DFT results

Formula & Case & Functional & Result \\
\hline
neutral Tl atom interacting with a second neutral Tl atom in vacuum & lowest-energy spin-unrestricted solution found & scalar-relativistic r²SCAN & mean-square total spin ⟨S²⟩ at a distance of 0.45 Å 0.00; mean-square total spin ⟨S²⟩ at a distance of 0.5 Å 0.00; mean-square total spin ⟨S²⟩ at a distance of 0.6 Å 3.01; mean-square total spin ⟨S²⟩ at a distance of 0.7 Å 0.00; mean-square total spin ⟨S²⟩ at a distance of 0.8 Å 0.00; mean-square total spin ⟨S²⟩ at a distance of 0.9 Å 0.00 \\
pair of neutral F and Ba atoms in vacuum & lowest-energy spin-unrestricted solution found & scalar-relativistic r²SCAN & mean-square total spin ⟨S²⟩ at a distance of 0.2 Å 0.75; mean-square total spin ⟨S²⟩ at a distance of 0.25 Å 0.75; mean-square total spin ⟨S²⟩ at a distance of 0.3 Å 0.75; mean-square total spin ⟨S²⟩ at a distance of 0.35 Å 3.75; mean-square total spin ⟨S²⟩ at a distance of 0.4 Å 3.75; mean-square total spin ⟨S²⟩ at a distance of 0.45 Å 3.76 \\
pair of neutral Ca and W atoms in vacuum & lowest-energy spin-unrestricted solution found & scalar-relativistic r²SCAN & mean-square total spin ⟨S²⟩ at a distance of 1.3 Å 2.01; mean-square total spin ⟨S²⟩ at a distance of 1.4 Å 1.01; mean-square total spin ⟨S²⟩ at a distance of 1.5 Å 1.01; mean-square total spin ⟨S²⟩ at a distance of 1.6 Å 1.01; mean-square total spin ⟨S²⟩ at a distance of 1.8 Å 1.01; mean-square total spin ⟨S²⟩ at a distance of 2 Å 6.14 \\
pair of neutral Al and Hf atoms in vacuum & lowest-energy spin-unrestricted solution found & scalar-relativistic r²SCAN & mean-square total spin ⟨S²⟩ at a distance of 2 Å 0.86; mean-square total spin ⟨S²⟩ at a distance of 2.2 Å 4.26; mean-square total spin ⟨S²⟩ at a distance of 2.4 Å 4.20 \\
pair of neutral Rh and In atoms in vacuum & lowest-energy spin-unrestricted solution found & scalar-relativistic r²SCAN & mean-square total spin ⟨S²⟩ at a distance of 0.8 Å 0.00; mean-square total spin ⟨S²⟩ at a distance of 0.9 Å 0.00; mean-square total spin ⟨S²⟩ at a distance of 1 Å 2.10; mean-square total spin ⟨S²⟩ at a distance of 1.1 Å 2.02; mean-square total spin ⟨S²⟩ at a distance of 1.2 Å 2.01; mean-square total spin ⟨S²⟩ at a distance of 1.3 Å 0.00 \\
pair of neutral Hf and W atoms in vacuum & lowest-energy spin-unrestricted solution found & scalar-relativistic r²SCAN & mean-square total spin ⟨S²⟩ at a distance of 0.4 Å 2.01; mean-square total spin ⟨S²⟩ at a distance of 0.45 Å 2.01; mean-square total spin ⟨S²⟩ at a distance of 0.5 Å 1.01; mean-square total spin ⟨S²⟩ at a distance of 0.6 Å 0.00; mean-square total spin ⟨S²⟩ at a distance of 0.7 Å 0.00; mean-square total spin ⟨S²⟩ at a distance of 0.8 Å 0.00 \\
pair of neutral Sn and Au atoms in vacuum & lowest-energy spin-unrestricted solution found & scalar-relativistic r²SCAN & mean-square total spin ⟨S²⟩ at a distance of 1.5 Å 0.76; mean-square total spin ⟨S²⟩ at a distance of 1.6 Å 0.76; mean-square total spin ⟨S²⟩ at a distance of 1.8 Å 0.76; mean-square total spin ⟨S²⟩ at a distance of 2 Å 0.76; mean-square total spin ⟨S²⟩ at a distance of 2.2 Å 0.76; mean-square total spin ⟨S²⟩ at a distance of 2.4 Å 0.76 \\
an isolated pair of neutral Mo and Ir atoms & lowest electronic state found, spin-unrestricted & scalar-relativistic r²SCAN & mean-square total spin ⟨S²⟩ at a distance of 0.8 Å 3.87; mean-square total spin ⟨S²⟩ at a distance of 0.9 Å 3.80; mean-square total spin ⟨S²⟩ at a distance of 1 Å 3.79; mean-square total spin ⟨S²⟩ at a distance of 1.1 Å 3.78; mean-square total spin ⟨S²⟩ at a distance of 1.2 Å 3.76; mean-square total spin ⟨S²⟩ at a distance of 1.3 Å 3.76 \\
an isolated pair of neutral Al and Au atoms & lowest electronic state found, spin-unrestricted & scalar-relativistic r²SCAN & mean-square total spin ⟨S²⟩ at a distance of 0.6 Å 2.01; mean-square total spin ⟨S²⟩ at a distance of 0.7 Å 2.01; mean-square total spin ⟨S²⟩ at a distance of 0.8 Å 2.01; mean-square total spin ⟨S²⟩ at a distance of 0.9 Å 6.00; mean-square total spin ⟨S²⟩ at a distance of 1 Å 2.80; mean-square total spin ⟨S²⟩ at a distance of 1.1 Å 2.01 \\
an isolated pair of neutral Si and Tc atoms & lowest electronic state found, spin-unrestricted & scalar-relativistic r²SCAN & mean-square total spin ⟨S²⟩ at a distance of 0.5 Å 0.76; mean-square total spin ⟨S²⟩ at a distance of 0.6 Å 0.77; mean-square total spin ⟨S²⟩ at a distance of 0.7 Å 0.76; mean-square total spin ⟨S²⟩ at a distance of 0.8 Å 0.76; mean-square total spin ⟨S²⟩ at a distance of 0.9 Å 0.76; mean-square total spin ⟨S²⟩ at a distance of 1 Å 0.76 \\
an isolated pair of neutral Li and W atoms & lowest electronic state found, spin-unrestricted & scalar-relativistic r²SCAN & mean-square total spin ⟨S²⟩ at a distance of 0.125 Å 3.75; mean-square total spin ⟨S²⟩ at a distance of 0.15 Å 3.75; mean-square total spin ⟨S²⟩ at a distance of 0.2 Å 3.75; mean-square total spin ⟨S²⟩ at a distance of 0.25 Å 3.75; mean-square total spin ⟨S²⟩ at a distance of 0.3 Å 3.75; mean-square total spin ⟨S²⟩ at a distance of 0.35 Å 3.76 \\
pair of neutral P and Au atoms in vacuum & lowest-energy spin-unrestricted solution found & scalar-relativistic r²SCAN & mean-square total spin ⟨S²⟩ at a distance of 1.2 Å 2.01; mean-square total spin ⟨S²⟩ at a distance of 1.3 Å 2.01; mean-square total spin ⟨S²⟩ at a distance of 1.4 Å 2.01; mean-square total spin ⟨S²⟩ at a distance of 1.5 Å 2.02; mean-square total spin ⟨S²⟩ at a distance of 1.6 Å 2.02; mean-square total spin ⟨S²⟩ at a distance of 1.8 Å 2.02 \\
pair of neutral S and Zr atoms in vacuum & lowest-energy spin-unrestricted solution found & scalar-relativistic r²SCAN & mean-square total spin ⟨S²⟩ at a distance of 1.1 Å 1.01; mean-square total spin ⟨S²⟩ at a distance of 1.2 Å 1.01; mean-square total spin ⟨S²⟩ at a distance of 1.3 Å 6.01; mean-square total spin ⟨S²⟩ at a distance of 1.4 Å 2.01; mean-square total spin ⟨S²⟩ at a distance of 1.5 Å 2.01; mean-square total spin ⟨S²⟩ at a distance of 1.6 Å 2.01 \\
pair of neutral Ba and Lu atoms in vacuum & lowest-energy spin-unrestricted solution found & scalar-relativistic r²SCAN & mean-square total spin ⟨S²⟩ at a distance of 0.4 Å 0.76; mean-square total spin ⟨S²⟩ at a distance of 0.45 Å 0.76; mean-square total spin ⟨S²⟩ at a distance of 0.5 Å 1.75; mean-square total spin ⟨S²⟩ at a distance of 0.6 Å 1.75; mean-square total spin ⟨S²⟩ at a distance of 0.7 Å 0.75; mean-square total spin ⟨S²⟩ at a distance of 0.8 Å 0.77 \\
pair of neutral Nb and Sn atoms in vacuum & lowest-energy spin-unrestricted solution found & scalar-relativistic r²SCAN & mean-square total spin ⟨S²⟩ at a distance of 0.8 Å 0.77; mean-square total spin ⟨S²⟩ at a distance of 0.9 Å 0.77; mean-square total spin ⟨S²⟩ at a distance of 1 Å 0.77; mean-square total spin ⟨S²⟩ at a distance of 1.1 Å 0.75; mean-square total spin ⟨S²⟩ at a distance of 1.2 Å 0.76; mean-square total spin ⟨S²⟩ at a distance of 1.3 Å 3.79 \\
an isolated pair of neutral Zr and Te atoms & lowest electronic state found, spin-unrestricted & scalar-relativistic r²SCAN & mean-square total spin ⟨S²⟩ at a distance of 0.35 Å 2.02; mean-square total spin ⟨S²⟩ at a distance of 0.4 Å 0.00; mean-square total spin ⟨S²⟩ at a distance of 0.45 Å 0.00; mean-square total spin ⟨S²⟩ at a distance of 0.5 Å 12.03; mean-square total spin ⟨S²⟩ at a distance of 0.6 Å 0.00; mean-square total spin ⟨S²⟩ at a distance of 0.7 Å 0.00 \\
an isolated pair of neutral Na and Ga atoms & lowest electronic state found, spin-unrestricted & scalar-relativistic r²SCAN & mean-square total spin ⟨S²⟩ at a distance of 1 Å 2.02; mean-square total spin ⟨S²⟩ at a distance of 1.1 Å 2.02; mean-square total spin ⟨S²⟩ at a distance of 1.2 Å 2.02; mean-square total spin ⟨S²⟩ at a distance of 1.3 Å 2.02; mean-square total spin ⟨S²⟩ at a distance of 1.4 Å 2.01; mean-square total spin ⟨S²⟩ at a distance of 1.5 Å 2.01 \\
pair of neutral Zr and Au atoms in vacuum & lowest-energy spin-unrestricted solution found & scalar-relativistic r²SCAN & mean-square total spin ⟨S²⟩ at a distance of 0.35 Å 0.75; mean-square total spin ⟨S²⟩ at a distance of 0.4 Å 3.76; mean-square total spin ⟨S²⟩ at a distance of 0.45 Å 3.76; mean-square total spin ⟨S²⟩ at a distance of 0.5 Å 8.75; mean-square total spin ⟨S²⟩ at a distance of 0.6 Å 8.75; mean-square total spin ⟨S²⟩ at a distance of 0.7 Å 3.77 \\
an isolated pair of neutral Ru and Os atoms & lowest electronic state found, spin-unrestricted & scalar-relativistic r²SCAN & mean-square total spin ⟨S²⟩ at a distance of 0.9 Å 6.07; mean-square total spin ⟨S²⟩ at a distance of 1 Å 6.03; mean-square total spin ⟨S²⟩ at a distance of 1.1 Å 6.01; mean-square total spin ⟨S²⟩ at a distance of 1.2 Å 2.01; mean-square total spin ⟨S²⟩ at a distance of 1.3 Å 2.01; mean-square total spin ⟨S²⟩ at a distance of 1.4 Å 2.01 \\
an isolated pair of neutral Sc and Hg atoms & lowest electronic state found, spin-unrestricted & scalar-relativistic r²SCAN & mean-square total spin ⟨S²⟩ at a distance of 0.7 Å 3.77; mean-square total spin ⟨S²⟩ at a distance of 0.8 Å 3.77; mean-square total spin ⟨S²⟩ at a distance of 0.9 Å 3.77; mean-square total spin ⟨S²⟩ at a distance of 1 Å 3.77; mean-square total spin ⟨S²⟩ at a distance of 1.1 Å 3.77; mean-square total spin ⟨S²⟩ at a distance of 1.2 Å 3.76 \\
pair of neutral He and Ne atoms in vacuum & lowest-energy spin-unrestricted solution found & scalar-relativistic r²SCAN & mean-square total spin ⟨S²⟩ at a distance of 0.05 Å 0.00; mean-square total spin ⟨S²⟩ at a distance of 0.07 Å 0.00; mean-square total spin ⟨S²⟩ at a distance of 0.1 Å 0.00; mean-square total spin ⟨S²⟩ at a distance of 0.125 Å 0.00; mean-square total spin ⟨S²⟩ at a distance of 0.15 Å 0.00; mean-square total spin ⟨S²⟩ at a distance of 0.2 Å 0.00 \\
pair of neutral N and K atoms in vacuum & lowest-energy spin-unrestricted solution found & scalar-relativistic r²SCAN & mean-square total spin ⟨S²⟩ at a distance of 1.4 Å 0.00; mean-square total spin ⟨S²⟩ at a distance of 1.5 Å 0.00; mean-square total spin ⟨S²⟩ at a distance of 1.6 Å 0.00; mean-square total spin ⟨S²⟩ at a distance of 1.8 Å 2.01; mean-square total spin ⟨S²⟩ at a distance of 2 Å 2.01; mean-square total spin ⟨S²⟩ at a distance of 2.2 Å 2.02 \\
pair of neutral B and Fe atoms in vacuum & lowest-energy spin-unrestricted solution found & scalar-relativistic r²SCAN & mean-square total spin ⟨S²⟩ at a distance of 0.1 Å 0.75; mean-square total spin ⟨S²⟩ at a distance of 0.125 Å 0.75; mean-square total spin ⟨S²⟩ at a distance of 0.15 Å 0.75; mean-square total spin ⟨S²⟩ at a distance of 0.2 Å 0.75; mean-square total spin ⟨S²⟩ at a distance of 0.25 Å 0.75; mean-square total spin ⟨S²⟩ at a distance of 0.3 Å 0.75 \\
neutral Cd atom interacting with a second neutral Cd atom in vacuum & lowest-energy spin-unrestricted solution found & scalar-relativistic r²SCAN & mean-square total spin ⟨S²⟩ at a distance of 0.35 Å 6.02; mean-square total spin ⟨S²⟩ at a distance of 0.4 Å 2.01; mean-square total spin ⟨S²⟩ at a distance of 0.45 Å 0.03; mean-square total spin ⟨S²⟩ at a distance of 0.5 Å 12.01; mean-square total spin ⟨S²⟩ at a distance of 0.6 Å 1.02; mean-square total spin ⟨S²⟩ at a distance of 0.7 Å 2.01 \\
pair of neutral Ta and W atoms in vacuum & lowest-energy spin-unrestricted solution found & scalar-relativistic r²SCAN & mean-square total spin ⟨S²⟩ at a distance of 1.6 Å 0.75; mean-square total spin ⟨S²⟩ at a distance of 1.8 Å 0.86; mean-square total spin ⟨S²⟩ at a distance of 2 Å 1.44 \\
pair of neutral Rb and Pb atoms in vacuum & lowest-energy spin-unrestricted solution found & scalar-relativistic r²SCAN & mean-square total spin ⟨S²⟩ at a distance of 1.4 Å 0.76; mean-square total spin ⟨S²⟩ at a distance of 1.5 Å 0.76; mean-square total spin ⟨S²⟩ at a distance of 1.6 Å 0.76; mean-square total spin ⟨S²⟩ at a distance of 1.8 Å 0.76; mean-square total spin ⟨S²⟩ at a distance of 2 Å 0.75; mean-square total spin ⟨S²⟩ at a distance of 2.2 Å 0.75 \\
pair of neutral Fe and Rh atoms in vacuum & lowest-energy spin-unrestricted solution found & scalar-relativistic r²SCAN & mean-square total spin ⟨S²⟩ at a distance of 0.25 Å 3.76; mean-square total spin ⟨S²⟩ at a distance of 0.3 Å 0.75; mean-square total spin ⟨S²⟩ at a distance of 0.35 Å 3.75; mean-square total spin ⟨S²⟩ at a distance of 0.4 Å 3.75; mean-square total spin ⟨S²⟩ at a distance of 0.45 Å 3.76; mean-square total spin ⟨S²⟩ at a distance of 0.5 Å 3.76 \\
an isolated pair of neutral H and S atoms & lowest electronic state found, spin-unrestricted & scalar-relativistic r²SCAN & mean-square total spin ⟨S²⟩ at a distance of 0.05 Å 0.76; mean-square total spin ⟨S²⟩ at a distance of 0.07 Å 0.76; mean-square total spin ⟨S²⟩ at a distance of 0.1 Å 0.76; mean-square total spin ⟨S²⟩ at a distance of 0.125 Å 0.76; mean-square total spin ⟨S²⟩ at a distance of 0.15 Å 0.76; mean-square total spin ⟨S²⟩ at a distance of 0.2 Å 0.76 \\
pair of neutral Rb and Hg atoms in vacuum & lowest-energy spin-unrestricted solution found & scalar-relativistic r²SCAN & mean-square total spin ⟨S²⟩ at a distance of 0.35 Å 3.76; mean-square total spin ⟨S²⟩ at a distance of 0.4 Å 8.77; mean-square total spin ⟨S²⟩ at a distance of 0.45 Å 3.76; mean-square total spin ⟨S²⟩ at a distance of 0.5 Å 3.76; mean-square total spin ⟨S²⟩ at a distance of 0.6 Å 3.76; mean-square total spin ⟨S²⟩ at a distance of 0.7 Å 3.75 \\
pair of neutral Ca and In atoms in vacuum & lowest-energy spin-unrestricted solution found & scalar-relativistic r²SCAN & mean-square total spin ⟨S²⟩ at a distance of 0.6 Å 3.76; mean-square total spin ⟨S²⟩ at a distance of 0.7 Å 3.76; mean-square total spin ⟨S²⟩ at a distance of 0.8 Å 3.77; mean-square total spin ⟨S²⟩ at a distance of 0.9 Å 3.77; mean-square total spin ⟨S²⟩ at a distance of 1 Å 3.77; mean-square total spin ⟨S²⟩ at a distance of 1.1 Å 3.77 \\
pair of neutral Ar and Y atoms in vacuum & lowest-energy spin-unrestricted solution found & scalar-relativistic r²SCAN & mean-square total spin ⟨S²⟩ at a distance of 3.25 Å 1.22; mean-square total spin ⟨S²⟩ at a distance of 3.5 Å 1.21 \\
pair of neutral Ga and Br atoms in vacuum & lowest-energy spin-unrestricted solution found & scalar-relativistic r²SCAN & mean-square total spin ⟨S²⟩ at a distance of 2 Å 0.00 \\